First-principles data

When CaIrAl5 (P4/mmm) is calculated with DFT (r2SCAN), the asymmetry parameter of the electric field gradient at Ca is 0.00, the abs(CQ) for Ca is 0.044 MHz, the highest-frequency Ca NQR line is 0.010 MHz, the principal EFG component Vzz at the Ir site is 4.45 ×10²¹ V/m², the asymmetry parameter of the electric field gradient at Ir is 0.00 and the abs(CQ) for Ir is 87.7 MHz.
When ordered K0.5Na1.5AuBi (Pm) is calculated with r2SCAN+rVV10, the principal EFG component Vzz at the Au site is -36.3 ×10²¹ V/m² and the asymmetry parameter of the electric field gradient at Au is 0.60.
We ran DFT (r2SCAN) on Co–P metallic glass (90 at.% Co and 10 at.% P) (remark: a learned potential made the glass; the density missed its lab check) and found that its elastic modulus is 141.678 GPa.
We ran r2SCAN with HSE06 band edges on a Mn substitutional on Ga (MnGa) in Sr3GaN3 (P6_3/m) (growth conditions giving the lowest defect formation energy) (remark: further charges may be stable; Its formation energy is below zero at every Fermi level, so either the crystal takes up this defect in bulk, or a competing phase that would limit it isn't listed) and found that its energy of defect formation with the Fermi level at the gap centre is -0.97 eV.
When P213 RhSi(100) on Ia-3 In2O3(100) is calculated with r2SCAN+rVV10, the interface dipole (ID) is -0.77 eV.
When the 193Ir Mössbauer spectrum of Zr4IrAu (F-43m) is calculated with DFT (r2SCAN), the Ir quadrupole splitting is 6.04 mm/s, the principal EFG component Vzz at the Ir site is 39.2 ×10²¹ V/m² and the asymmetry parameter of the electric field gradient at Ir is 0.00.
We ran HSE06 + SOC on C9H9Br2CuN2 (C2/m) (remark: The electrons are so heavy that they may hop rather than move in bands, which the calculation assumes) and found that its thermopower S at 600 K (undoped, direction of second-highest electrical conductivity) is -348 μV/K, its thermopower S at 900 K (undoped, direction of second-highest electrical conductivity) is -198 μV/K, its thermoelectric power of the undoped crystal along its least conducting principal axis at 600 K is -429 μV/K and its thermoelectric power of the undoped crystal along its least conducting principal axis at 900 K is -319 μV/K.
We ran DFT (r2SCAN) on Ba5PdAu (C2/c) and found that its principal EFG component Vzz at the Au site is -30.0 ×10²¹ V/m² and its asymmetry parameter of the electric field gradient at Au is 0.23.
We ran r2SCAN + SOC on CrMn2Ir5 (Pbam) and found that its magnetocrystalline anisotropy constant is 0.31 MJ/m³ and its magneto-crystalline anisotropy energy E_MCA is 0.071 meV per magnetic atom.
We ran HSE06 + SOC on hole transport in ReP3 (Pnma) and found that its peak τ-scaled power factor σS²/τ at 600 K is 9.9 ×10¹⁰ W/(m K² s).
When Ba3Sr2Pt2 (C2/m) is calculated with DFT (r2SCAN), the magnetization M is 0.02 μB/atom.
We ran DFT (r2SCAN) on W0.62Ni0.38 metallic glass (remark: a learned potential made the glass) and found that its elastic modulus is 168.412 GPa.
We ran DFT (r2SCAN) on a N substitutional on O paired with a F substitutional on O (NO–FO) in α-quartz SiO2 (remark: F_O–N_O(+1) is lower with its parts further apart; F_O–N_O(0) is lower with its parts further apart) and found that its ε(0/+1) − Ev is 1.43 eV.
We ran r2SCAN with HSE06 band edges on V3Pd on top of InGaP2 (001) (remark: this method failed its lab check) and found that its n-type Schottky barrier height is 0.89 eV and its p-type Schottky barrier height is 0.84 eV.
We ran r2SCAN + SOC on HfCoRhCu (Pmmm) and found that its magnetocrystalline anisotropy constant is 0.096 MJ/m³ and its magneto-crystalline anisotropy energy E_MCA is 0.033 meV per magnetic atom.
When MnCo4 (I4/m) is calculated with r2SCAN + SOC, the m_orb(Mn) for M ∥ c is 0.016 μ_B and the Mn orbital magnetic moment (spin quantization axis along a) is 0.018 μ_B.
We ran DFT (r2SCAN) on CaZr2IrO8 (Cmmm) and found that its principal EFG component Vzz at the Ir site is 15.3 ×10²¹ V/m², its asymmetry parameter of the electric field gradient at Ir is 0.40, its abs(CQ) for Ir is 302 MHz and its highest-frequency Ir NQR line is 155 MHz.
We ran r2SCAN with HSE06 band edges on W on Ta's site in MgTa2O6 (Pbcn) and found that its ε(−3/−2) − Ev is 5.40 eV and its Ec − ε(−3/−2) is 0.36 eV.
We ran r2SCAN + SOC on V4Cr3Rh (P4/mmm) and found that its magneto-crystalline anisotropy energy E_MCA is -0.011 meV per magnetic atom.
We ran r2SCAN with HSE06 band edges on a Mn substitutional on Sc (MnSc) in AgScS2 (P-3m1) and found that its ε(−1/0) − Ev is 0.74 eV and its Ec − ε(−1/0) is 1.19 eV.
We ran DFT (r2SCAN) on NaBiHgF6 (P3) and found that its principal EFG component Vzz at the Hg site is 0.99 ×10²¹ V/m², its asymmetry parameter of the electric field gradient at Hg is 0.00, its abs(CQ) for Hg is 9.23 MHz and its highest-frequency Hg NQR line is 4.61 MHz.
We ran DFT (r2SCAN) on Ti3Te4 (C2/m) and found that its PDOS(EF) of titanium 3d orbitals per eV per atom of Ti is 1.31, its PDOS(EF) of tellurium 5s orbitals per eV per atom of Te is 0.004 and its PDOS(EF) of tellurium 5p orbitals per eV per atom of Te is 0.083.
We ran r2SCAN+U shifted to the HSE06 gap on NiSn3F9 (Cc) and found that its direct optical absorption coefficient α at λ = 589 nm is 0.40 per μm.
We ran DFT (r2SCAN) on TaW (Cmmm) and found that its Re εr at 633 nm wavelength is -1.1.
When anhydrite III (CaSO4) (P6_422) (evaluated at temperature T = 600 K) is calculated with DFT (r2SCAN), the percentage share of four-phonon interactions in the scattering of heat-conducting phonons is 18 and the percentage of lattice thermal conductivity from wave-like tunnelling is 32.
We ran r2SCAN shifted to the HSE06 gap on Ba3MgIrO6 (R-3c) and found that its n(589 nm) is 1.32.
We ran r2SCAN + SOC on MgZr2Co2 (Immm) and found that its magnetocrystalline anisotropy constant is 0.11 MJ/m³ and its magneto-crystalline anisotropy energy E_MCA is 0.029 meV per magnetic atom.
When Au-197 Moessbauer spectrometry of La5Ru2Au2 (Cmce) is calculated with DFT (r2SCAN), the Au quadrupole splitting is 0.54 mm/s, the principal EFG component Vzz at the Au site is 4.70 ×10²¹ V/m² and the asymmetry parameter of the electric field gradient at Au is 0.68.
We ran DFT (r2SCAN) on Ce2(CN2)NCl (Cmmm) (at 600 K) and found that its lattice contribution to the thermal conductivity along a within one grain of size 100 nm is 1.2 W/m·K, its lattice thermal conductivity along the b axis within a single 100 nm grain is 1.4 W/m·K and its intragrain lattice thermal conductivity along c for a grain size of 100 nm is 2.3 W/m·K.
When Cs2NbAt2Br4 (I4/mmm) is calculated with r2SCAN+rVV10, the mass density is 5.30 g/cc and the heat of formation with spin-orbit effects included is -1.322 eV per atom.
When orthorhombic Pd7Se4 (100)/tetragonal Cu2CdSnS4 (103) is calculated with r2SCAN+rVV10, the interface dipole (ID) is -0.03 eV.
We ran DFT (r2SCAN) on LiOsO2F2 (P21/c) and found that its abs(CQ) for Os is 448 MHz and its highest-frequency Os NQR line is 225 MHz.